DFT results

According to r²SCAN molecular dynamics, the recoil ejection of SiCl3 from the surface of hydrogen-terminated silicon (111) surface (one H per topmost atom) after uptake of 2.6 HCl per square nanometer (kick along the outward normal to the group SiCl3 as a whole, which has 1 Si-Si bond to the surface and whose Si lies 0.82 Å below the highest atom, 1.15 nm² cell at 0 K, one trajectory after a recoil of 4.052 eV) has a rise of the SiCl3 (at 22.79 fs) of 0.53 Å, a rise of the SiCl3 (at 46.99 fs) of 1.02 Å, a rise of the SiCl3 (at 77.79 fs) of 1.52 Å and a rise of the SiCl3 (at 123.99 fs) of 2.01 Å.